Compound  System  Functional  Remark  Result
planar-constrained hexagonal h-AlN with 8.33% of the cations replaced by Mg and 4.17% by V  stress-free, one quasi-random Al42Mg4V2N48 cell  r2SCAN+rVV10  -  Q_Bader(Al), mean 2.53 e; Q_Bader(Mg), mean 1.71 e; Q_Bader(V), mean 2.02 e; Q_Bader(N), mean -2.44 e
GaN(0001), with NH2 on three in four of the top Ga atoms and NH3 on the rest, after adsorbing 1.9 HF per nm²  removal of one surface atom as NH3(g), 1.05 nm² cell  HSE06//r2SCAN+rVV10  not checked against measurements; an upper bound; the polar slab has an unscreened field  removal energy at the easiest site found, with any ligands taken from the surface 0.15 eV
Mo(110)/m-HfO₂(010)/Mo(110) stack with 5.6 extra O atoms per nm²  Hf atom (bonded to 6 O at 2.05 to 2.26 Å and 1 N at 2.09 Å; bonded to the added N; 3.2 Å into the monoclinic HfO2(010) from the electrode's outer plane) at N on O's site (1.7 Å into the monoclinic HfO2(010) from the electrode's outer plane) in a stack  r²SCAN  one small model of the interface  ground-state Bader charge of Hf 2.67 e; electron gain on the core-hole atom in bands within about 1 eV of the Fermi level 0.23
isolated Zn adatom at the A step of stepped Pd(111) (square microfacet)  -  r2SCAN+rVV10  this method missed its lab check on barriers; the slab's magnetism may be an artefact  energy barrier for adatom hops across the upper terrace 0.126 eV; migration barrier along the step bottom, by hopping 0.444 eV; interlayer hopping barrier Ea, upper step edge → lower terrace 0.416 eV; Schwoebel barrier for hopping over the step edge (descent saddle less terrace saddle) 0.351 eV; energy barrier for an adatom at the upper step edge to descend by exchange with a step-edge atom 0.353 eV; Ehrlich–Schwöbel barrier via atomic exchange (saddle-point energy at the step minus that on the terrace) 0.288 eV
reaction Ir(hfac)(CO)2* + O* → Ir(CO)2* + CF3C(O)2CHC(CF3)O* on Ir(100)  hfac: hexafluoroacetylacetonate  rev-vdW-DF2  this method missed its lab check; only an estimate, as no saddle converged  activation barrier with respect to the separately adsorbed reactants 1.57 eV
fluorinated monoclinic HfO₂(001) surface bearing 7.6 bridging F/nm², after 1.9 O/nm² were each substituted by 2 F  reaction O(surface) + 2 HF(g) → 2 F(surface) + H2O(g), 1.05 nm² cell  rev-vdW-DF2//r2SCAN+rVV10  not checked against measurements; a rebuilt layer, which a real surface needn't reach; the starting surface has a lower form  integral reaction energy at this coverage, averaged from zero coverage -1.70 eV; mean differential reaction energy over the coverage step from 0.9 per nm² to this coverage -1.64 eV
adsorbate-free Ru(0001)  Hf atom (bonded to 4 O, and to Ru of the surface) of intact adsorbed Hf(OtBu)4, coverage 0.63 per nm²  RPBE ΔSCF on r2SCAN+rVV10 geometries  its lab check passed, but had no case like this; its calibration, in a metal, may not carry over; less sure for a transition metal in a compound  Hf 4f7/2 BE (vs. EF, one-point calibration to experiment) 15.23 eV
LaF3(0001)  reaction La(NH2)3* → La vacancy + La(NH2)3(g) at a top La atom (originally bonded to 9 F), 1.33 nm² cell  ωB97M-V//r2SCAN+rVV10  not checked against measurements; a state may be metastable  E_des of the etch product 6.22 eV